ordered Mg0.5Zn0.5Se (space group P3m1, No. 156)
functional: PBE
formation energy: -1.0 eV/atom

fluorite TiO2 (space group Fm-3m)
functional: PBEsol
formation energy: -2.9 eV/atom
lab value: TiO2 (phase not stated): formation enthalpy -944.7 kJ/mol (298 K)

ordered Hg0.75Zn0.25 (space group Fm-3m, No. 225)
functional: PBEsol
formation energy: 0.1 eV/atom

HfCrNO (space group R3m, No. 160)
functional: PBE
formation energy: -1.5 eV/atom

iron cobalt nickel boride (FeCoNi2B4) (space group Pm, No. 6)
functional: SevenNet-l3i5 (machine-learned potential)
formation energy: -0.3 eV/atom

Na2NCl (space group P-6m2, No. 187)
functional: WC
remark: doubtful: it includes the strain energy of another functional's geometry
formation energy: -0.9 eV/atom

cubic SrSnO3
functional: SCAN
formation energy: -2.5 eV/atom

copper indium oxide (CuInO2) (space group P4mm, No. 99)
functional: LDA
formation energy: -0.9 eV/atom

spinel Sn3N4
functional: LDA
remark: doubtful: it includes the strain energy of another functional's geometry
formation energy: -0.1 eV/atom

TeSe (space group C2, No. 5)
functional: PBEsol
formation energy: 0.0 eV/atom

WPF (space group P-6m2)
functional: PBE+D3(BJ)
formation energy: -0.4 eV/atom

MnSn2O5 (space group Cmcm)
functional: PBE+U
formation energy: -2.0 eV/atom

W-Cu compound WCu5 (space group R-3c, No. 167)
functional: RPBE
remark: doubtful: it includes the strain energy of another functional's geometry
formation energy: 0.4 eV/atom

Mn-Ni-Hg-Al compound Mn2NiHgAl4 (space group Pmmm, No. 47)
functional: PET-OMat-S (machine-learned potential)
formation energy: -0.2 eV/atom

neodymium ruthenium silicide (NdRu3Si2) (space group P6/mmm, No. 191)
functional: PBEsol
formation energy: -0.6 eV/atom

gallium aluminum antimonide (Ga2AlSb3) (space group Cm, No. 8)
functional: AM05
formation energy: -0.1 eV/atom

ordered In0.5Ga0.5S (space group P4/mmm, No. 123)
functional: SevenNet-l3i5 (machine-learned potential)
formation energy: -0.4 eV/atom

Pb3HfZrTiO9 (space group P3m1, No. 156)
functional: PBEsol
formation energy: -2.5 eV/atom

ordered Mg0.2Cd0.2Zn0.6O (space group R3m, No. 160)
functional: PBE
formation energy: -1.6 eV/atom

ordered Hf0.25Zr0.75O2 (space group P1, No. 1)
functional: PBEsol
remark: doubtful: it includes the strain energy of another functional's geometry
formation energy: -3.5 eV/atom

SrZnPF (space group P4/nmm)
functional: TPSS
formation energy: -1.9 eV/atom

Pt-Rh-Cu compound Pt2RhCu9 (space group P4/mmm, No. 123)
functional: optB86b-vdW
remark: doubtful: it includes the strain energy of another functional's geometry
formation energy: -0.1 eV/atom

cesium gold chloride (CsAu2Cl3) (space group Cmcm, No. 63)
functional: PBE
formation energy: -0.7 eV/atom

magnesium cobalt vanadium oxide (Mg2CoV2O8) (space group Cmce, No. 64)
functional: PBE+U
formation energy: -2.5 eV/atom